DFT results

[r²SCAN+rVV10 on rev-vdW-DF2 geometries] dimerized Si(100)-(2×1) with each dimer atom's dangling bond saturated by one H, ordered monolayer of the alkene C13H27N (Si-H* + R-CH=CH2 → Si-CH2CH2R*, R = 11-aminoundecyl), molecular coverage 3.38 nm⁻², 2 per periodic cell (remark: this kind of calculation missed its lab check; such changes were mostly too negative): work function change upon coating (vacuum level shift, no band bending) = -1.39 eV
[HSE06 on r²SCAN+rVV10 geometries] zinc blende GaN with Mg on 4.17% of the cation sites and Zr on 4.17% of the cation sites, stress-free, one quasi-random Ga44Mg2Zr2N48 cell (remark: not checked against measurements): ΔE_VBM with respect to the wurtzite phase (aligned at anion sites) = 0.23 eV, conduction band minimum relative to that of the wurtzite phase, anion-aligned = -0.20 eV
[RPBE] individual Na atom on the (0001) surface of Co: d_min(adatom–Co) at the saddle point of the lowest-energy hopping path = 2.89 Å, saddle-point height over the outermost atom of the clean surface, lowest-energy hopping path = 2.57 Å, Bader charge at the saddle point for the most favorable hop = 0.78 e, magnitude of the adatom's Hirshfeld magnetic moment (spin only) at the easiest hop's transition state = 0.05 μB
[harmonic transition-state theory on optB88-vdW//rev-vdW-DF2] loss of one H atom from adsorbed CH3CHCHC to the Ir(211) surface, leaving CH2CHCHC* and H* (remark: the same calculation in rev-vdW-DF2 missed its lab check on barriers): log10 of the forward rate constant in s⁻¹ at 200 °C = 7.0, log10 of the forward rate constant in s⁻¹ at 300 °C = 7.9, log10 of the forward rate constant in s⁻¹ at 400 °C = 8.6, log10 of the reverse rate constant in s⁻¹ at 300 °C, per site at unit coverages = 2.7
[rev-vdW-DF2//r²SCAN+rVV10] methylated a-SiO2 representing SiOCH, with surface densities of 2.8 nm⁻² for Si-CH3 and 1.4 nm⁻² for OH, reaction O-H* + Ru(EtCp)(dmpd) → O-Ru(EtCp)* + Hdmpd (Ru(EtCp)(dmpd) = (2,4-dimethylpentadienyl)(ethylcyclopentadienyl)ruthenium) at a full inhibitor layer of (dimethylamino)trimethylsilane (bound by SiMe3(NMe2) + H* → SiC3H9* + C2H7N; 0.7 per nm²), surface cell area 1.45 nm² (remark: not checked against measurements; one patch of a glass that a learned potential made; the slab may have a lower form): final-state energy with products adsorbed, relative to reactants at infinite separation = 0.20 eV, overall reaction energy, separated reactants to separated products = 1.83 eV
[RPBE//rev-vdW-DF2] conversion of the ring species cyclo[CH2CH2CH2CH2CH2CH]* to cyclo[CH2CH2CH2CH2CHCH]* with release of H* onto Ru(10-11): ETS − EIS, with the adsorbed reactant as initial state = 0.21 eV
[TASK] H_i point defect near the interface of a-HfO2 on a-Al2O3, distance to interface 2 = 1.9 Å, in a-Al2O3, CN(O) = 1 at q = +1, CN(Hf) = 2 at q = -1 (remark: one site in one model; a metastable level in HSE06; the H stays a proton, with its electrons on the stack's own atoms; the same calculation in HSE06 missed its lab check): ε(+1/0) − E_VBM, a-HfO2 = 3.95 eV
[HSE06 hybrid DFT] ZnInGaO4 (indium gallium zinc oxide) (space group R3m), vanadium atom occupying a Ga lattice site, ordered host, defect in charge state +2 (remark: its small supercell probably lowers the symmetry): separation between the vanadium atom and each of its 3 nearest oxygen atoms = 1.76 Å, radial force constant kr between V and each of its 3 nearest O neighbours = 17.1 eV/Å², interatomic distance r(V–O) to the 4th closest O atom = 1.87 Å, bond-stretching force constant k between V and its 4th closest O atom = 4.6 eV/Å², interatomic distance r(V–O) to the 5th closest O atom = 1.93 Å, bond-stretching force constant k between V and its 5th closest O atom = 2.4 eV/Å²
[r2SCAN meta-GGA] amorphous InGaZnO_x (In/Ga/Zn molar ratio 2/3/1), H atom (neighbours Zn at 1.62 Å (which has 3 O), Ga at 1.87 Å (5 O); nearest O at 2.42 and 2.45 Å) at interstitial H (charge -1; as H on metal; nearest metals Zn at 1.6 Å, Ga at 1.9 Å, Zn at 2.3 Å, Ga at 2.8 Å and Ga at 3.0 Å) (remark: such values missed their lab check, which had only other elements; a learned potential made the glass; usually not the lowest form at this charge): ²H quadrupolar coupling constant (C_Q) = 0.051 MHz, electric-field-gradient (EFG) asymmetry η = 0.60
[DD-r²SCAN] wurtzite gallium nitride, Rh atom occupying a Ga lattice site, M_tot = 1 μ_B at q = +1, M_tot = 2 μ_B at q = 0: donor level (+/0) above Ev = 1.58 eV, donor level (+/0) below Ec = 2.11 eV
[r²SCAN on r²SCAN+rVV10 geometries] clean NiAl(110) slab, surface Ni atom (bonded to 6 Al and 4 Ni, and to Al of the adsorbate; 0.2 Å below the adsorbate-free surface's top heavy atom; one of 2 alike) beside intact adsorbed AlEt3, at a coverage of 1.08/nm²: net Bader charge of the nickel atom in the ground state = -1.71 e, Ni Bader charge (core-hole state, incl. hole charge) = -0.85 e
[ωB97M-V without VV10//ωB97X-D3(BJ)] gaseous Te(SiMe3)2, name: bis(trimethylsilyl)tellurium: magnitude of the dipole moment = 1.89 D
[r²SCAN-D4//ωB97X-D3(BJ)] gas-phase dissociative electron attachment e⁻ + TiMeCl2 → TiMeCl + Cl⁻ (remark: not checked against measurements): 0 K thermochemical threshold energy = 1.36 eV
[r²SCAN with semicore states] amorphous InGaZnO_x (In/Ga/Zn molar ratio 2/2/1), In atom (bonded to 6 O at 2.06 to 2.61 Å), pristine structure from quench run 6 (remark: such values missed their lab check, which had only other elements; a learned potential made the glass): ¹¹⁵In NQCC (C_Q) = 312 MHz
[PBE0-D3(BJ)//ωB97X-D3(BJ)] gas-phase dissociative electron attachment e⁻ + IrCp(CO)(NCMe) → IrCp(NCMe)⁻ + CO, NCMe: acetonitrile (remark: not checked against measurements): 0 K thermochemical threshold energy = 2.07 eV
[ωB97X-D3(BJ)] reactant complex of the gas-phase reaction Si(CH3)3(NHSi(CH3)3) + cyclo[OSiH2OSiH2] → Si(CH3)3(NHSiH2OSiH2OSi(CH3)3), singlet; second reactant: a molecular model of a siloxane ring of two Si; surface modeled: silica: entropy relative to the separated reactants at 298 K and 1 bar = -182.6 J/(mol K), Σq_Hirshfeld (atoms of reactant 1) = 0.24 e
[r²SCAN + Boltzmann transport with a constant mean free path] Pd7Ga3 (space group C2/m), relaxed using the r2SCAN functional, b the shortest axis and a the longest (remark: this method missed its lab check; the bands' parts of the mean Hall coefficient nearly cancel, so unequal scattering could change even its sign; so anisotropic that a polycrystal's value can lie far from the mean): orientationally averaged weak-field ordinary Hall coefficient at 295 K = 0.480 ×10⁻¹⁰ m³/C
[HSE06 hybrid DFT] vacant O site in amorphous In–Zn oxide (In:Zn = 1:1), 162-atom cell, configuration 5, Fermi energy at the conduction band edge, ½O2 reference (remark: a learned potential made the glass; not checked against measurements; corrected for the glass's own relaxation): sum of the lowest formation energy and the long-range migration barrier, charge +2 = 2.77 eV
[RPBE] interstitial N at the coincidence interface of Al3Sc(111) with N-terminated TiN(111), one solute atom per 0.87 nm², matched at 1:4 surface cells, rotated by 0°, TiN strained by -3.4% and -3.4% (remark: the same calculation in r2SCAN missed its lab check; an idealized interface, with no sites tried inside the TiN; the conductor would break within itself first): Rice-Wang strengthening energy per solute atom (positive = strengthening, negative = embrittling), solute remaining on the Al3Sc surface = -0.55 eV
[RPBE//rev-vdW-DF2] CO2 adsorbed on the (010) surface of ScSi with mixed Sc/Si termination (lattice parameters c < a < b) (remark: the same calculation in rev-vdW-DF2 missed its lab check; the program warned about an electronic state): adsorption energy E_ads (negative = bound) = -1.39 eV, ΔEf (vs. H2O(g), CH4(g), H2(g)) = 0.63 eV
[HSE06 hybrid DFT] a Si dangling bond (backed by one Ge, one O and one Si) near the interface of HfO2/SiO2 on Si0.5Ge0.5(001) strained to Si, 0.6 Å into the Si0.5Ge0.5 from interface 1, the upper (001) face of Si0.5Ge0.5 against SiO2 (remark: one site in one model; shallow levels aren't counted): q (E_VBM ≤ EF ≤ E_CBM, Si0.5Ge0.5) = 0.00 e
[transition-state theory on rev-vdW-DF2//r²SCAN+rVV10] pristine Cu(111), reaction MoO2Br2 → MoO2Br* + Br*, 0.88 nm² periodic slab, gas held at 10 Pa (remark: this method missed its lab check on sticking probabilities; a structure isn't fully relaxed; an unconfirmed saddle; with estimated vibrations): common logarithm of the forward reaction rate coefficient (per second, from the adsorbed state) at 250 °C = 12.6, base-10 logarithm of the reverse rate coefficient in s⁻¹ at 250 °C = 8.4, log10 of the site-normalized forward reaction rate in s⁻¹ at 250 °C, treating the reaction as irreversible = 4.1
[PBE0-D3(BJ)] gaseous CoCl2(NH3): magnitude of the dipole moment = 5.87 D, HOMO eigenvalue = -7.62 eV, calculated HOMO-LUMO energy gap = 4.98 eV, vibrational zero-point energy = 107.3 kJ/mol, S°_298 = 371 J/(mol K), harmonic wavenumber of the strongest infrared band = 1223 cm-1
[rev-vdW-DF2] Al(N(CH3)2)2Cl → Al(N(CH3)2)2 + Cl (all species adsorbed, Al3Ti(110), Al termination) (remark: this method missed its lab check): ETS − EIS, with the adsorbed reactant as initial state = 0.40 eV, energy of the activated complex relative to the reactant in the gas phase = -2.42 eV
[RPBE//rev-vdW-DF2] I* + SiH4* → HI* + SiH3* on Si-terminated Mo3Si(110): energy barrier measured from the isolated adsorbed reactants = 1.64 eV
[ωB97M-V//PBE0-D3(BJ)] the gas-phase reaction ZrCl3Br → ZrCl3 + Br (remark: not checked against measurements): bond dissociation energy at 298 K (as an enthalpy) = 395.3 kJ/mol, reaction free energy at 298 K and 1 bar = 356 kJ/mol, reaction free energy at 500 K and 1 bar = 328 kJ/mol, reaction free energy at 700 K and 1 bar = 301 kJ/mol
[r²SCAN-D4//ωB97X-D3(BJ)] reaction CH4(g) → CH3(g) + H(g) (remark: not checked against measurements): bond cleavage energy at 0 K = 4.25 eV
[r²SCAN + Boltzmann transport with a constant mean free path] Rb2Au3Tl (space group Pmma), structure optimized with r2SCAN, axes chosen so that c > b > a (remark: this method missed its lab check; the mean Hall coefficient's sign depends on the scattering that is assumed; the bands' parts of the mean Hall coefficient nearly cancel, so unequal scattering could change even its sign; so anisotropic that a polycrystal's value can lie far from the mean): low-field Hall coefficient R0 for H ∥ a at T = 295 K = -129 ×10⁻¹⁰ m³/C, ordinary low-field Hall coefficient RH for B ∥ b at 295 K (negative for electrons) = 64.2 ×10⁻¹⁰ m³/C, low-field ordinary Hall coefficient RH at 295 K for B ∥ c = 35.4 ×10⁻¹⁰ m³/C, orientationally averaged weak-field ordinary Hall coefficient at 295 K = -9.73 ×10⁻¹⁰ m³/C
[harmonic transition-state theory on rev-vdW-DF2] Si3H8_ads → SiH3SiH2SiH2_ads + H_ads on silicon-terminated CoSi2(111) (remark: this method missed its lab check on barriers; an adsorbed state has a lower form, perhaps behind a barrier; the saddle is mainly another motion than the bond's breaking): log10 of the forward rate constant in s⁻¹ at 200 °C = 9.5, log10 of the forward rate constant in s⁻¹ at 300 °C = 10.0, log10 of the forward rate constant in s⁻¹ at 400 °C = 10.4
[r²SCAN+rVV10] rearranged clean β-Si3N4(0001) following N → 3 F substitution at 2.7 sites/nm², 1.50 nm² supercell (remark: a rebuilt layer, which a real surface needn't reach; this coverage is unstable against its neighbours, or a lower structure was missed): valence band maximum of the slab's upper half relative to vacuum = -7.42 eV, lowest unoccupied state in the upper half of the slab, referenced to the vacuum level = -2.42 eV
[DFT (PBEsol)] Rh (rhodium) (space group Fm-3m), Ni–vacancy pair, minimum-energy geometry along the jump path (remark: this method missed its lab check): relaxation volume = -7.2 Å^3
[LAK on r²SCAN geometries] amorphous oxide of In and Zn in the atomic ratio 5:1, In atom (bonded to 5 O and 1 H; to 5 O without the defect; 2.33 Å from the defect) at interstitial H (charge -1; as H on metal; nearest metals In at 1.9 Å, In at 2.3 Å, Zn at 2.6 Å, Zn at 2.9 Å and In at 3.2 Å) (remark: such values missed their lab check, which had only other elements; a learned potential made the glass; usually not the lowest form at this charge): ¹¹⁵In NQCC (C_Q) = -233 MHz